Crystal & Space group & System & Theory & Remark & Result \\
\hline
SrB2S4 & R-3 & - & PET-MAD-S 1.6 (machine-learned potential) & - & formation energy -1.13 eV/atom \\
Zr3Nb3Ge2Si & P-62m & - & r2SCAN meta-GGA & - & reflectance at 589 nm 59.95 %; refractive index at 589 nm 3.574; extinction coefficient at 589 nm 3.844; refractive index at 193 nm 1.832; extinction coefficient at 193 nm 1.971 \\
In2CuTiS4 & Amm2 & lattice fixed to that of In2CuMnS4 & DFT (PBEsol) & - & mean distance to the nearest neighbour 2.395 Å; mean distance from the Ti site to its 4 nearest neighbours 2.314 Å \\
C4H6N4O3S2 & P-1 & at 1 GPa & HSE06+D3 & - & theoretical smallest direct gap 4.529 eV \\
Ga2AlP3 & Cm & +1% biaxial strain in the (010) plane & DFT (PBEsol) & - & electron effective mass 0.28 m_e \\
cobalt monoboride (CoB) & Pnma & (100)-plane biaxial strain: -0.75% & PBEsol+DMFT & - & largest lasting moment of a d shell in the paramagnet 0.057 μB; largest instantaneous moment of a d shell 1.403 μB; mass enhancement of the quasiparticles 1.281 \\
La4Tl3 & R-3 & - & r2SCAN meta-GGA & without LO-TO splitting & highest zone-center phonon 104 cm-1 \\
TaNb2Cr2N5 & Imm2 & P = 15 GPa & HSE06 hybrid DFT & - & density of states within about 0.2 eV of the Fermi level 0.278 states/eV per atom; spin polarisation near the Fermi level -13.33 %; largest spin moment on one atom 2.445 μB \\